## Nb4TaN5 (R-3m)
PBE results
theoretical band gap: 0.0 eV

## CeOTe (F-43m)
LDA results
remark: doubtful
average electron effective mass: 4.45 m_0